{"compound": "monoclinic Ba₂CaUO₆ (barium calcium uranium oxide)", "space_group": "C2/m", "method": "r²SCAN", "mean Bader charge on barium atoms [e]": 1.59, "mean Bader charge on calcium atoms [e]": 1.58, "mean Bader charge on uranium atoms [e]": 2.92, "mean Bader charge on oxygen atoms [e]": -1.28}
{"compound": "hexagonal intermetallic ErRhSn", "space_group": "P6̄2m", "method": "r²SCAN", "mean Bader charge on erbium atoms [e]": 1.58, "mean Bader charge on rhodium atoms [e]": -1.38, "mean Bader charge on tin atoms [e]": -0.21}
{"compound": "orthorhombic intermetallic CuAl", "space_group": "Pnma", "method": "r²SCAN", "mean Bader charge on copper atoms [e]": -1.52, "mean Bader charge on aluminum atoms [e]": 1.52}
{"compound": "orthorhombic Zr₂ZnP (zirconium zinc phosphide)", "space_group": "Amm2", "method": "r²SCAN", "mean Bader charge on zirconium atoms [e]": 1.33, "mean Bader charge on zinc atoms [e]": -0.94, "mean Bader charge on phosphorus atoms [e]": -1.72}
{"compound": "C12H12AuClF6N3P", "space_group": "P-1", "method": "r²SCAN+rVV10", "mean Bader charge on fluorine atoms [e]": -0.83}
{"compound": "cubic Sn₄BiSb₃ (tin bismuth antimonide)", "space_group": "Pm3̄m", "method": "r²SCAN+rVV10", "mean Bader charge on tin atoms [e]": 0.32, "mean Bader charge on bismuth atoms [e]": -0.19, "mean Bader charge on antimony atoms [e]": -0.36}
{"compound": "orthorhombic BaErCuSe₃ (barium erbium copper selenide)", "space_group": "Cmcm", "method": "r²SCAN+rVV10", "mean Bader charge on barium atoms [e]": 1.45, "mean Bader charge on erbium atoms [e]": 1.88, "mean Bader charge on copper atoms [e]": 0.30, "mean Bader charge on selenium atoms [e]": -1.21}
{"compound": "TiVMn", "space_group": "Amm2", "method": "r²SCAN", "mean Bader charge on titanium atoms [e]": 1.16, "mean Bader charge on vanadium atoms [e]": -0.19, "mean Bader charge on manganese atoms [e]": -0.98}